Simulation summary

We ran MACE-MPA-0 (machine-learned potential) on TaMo [Pm-3m] (remark: without LO-TO splitting) and found that its highest Γ-point phonon frequency is 192 cm^-1. We ran PBE on ordered Ta0.5Nb0.5C [P-3m1, No. 164] (remark: without LO-TO splitting) and found that its highest Γ-point phonon frequency is 600 cm^-1. When AlB2-type LuB2 is calculated with PET-MAD-S 1.6 (machine-learned potential) (remark: without LO-TO splitting), the highest Γ-point phonon frequency is 631 cm^-1. We ran PBEsol on VNbN2 [P-6m2, No. 187] (remark: without LO-TO splitting) and found that its highest Γ-point phonon frequency is 647 cm^-1. When half-Heusler LiZnAs [F-43m] is calculated with PBEsol (remark: without LO-TO splitting), the highest Γ-point phonon frequency is 338 cm^-1. We ran optB88-vdW on AlLi2Ti [Fm-3m, No. 225] (remark: without LO-TO splitting) and found that its highest Γ-point phonon frequency is 457 cm^-1. When LiCaF3 [Pm-3m] is calculated with PBEsol (remark: without LO-TO splitting), the highest Γ-point phonon frequency is 585 cm^-1. We ran PBEsol on BaLiAs [P-6m2, No. 187] (remark: without LO-TO splitting) and found that its highest Γ-point phonon frequency is 363 cm^-1.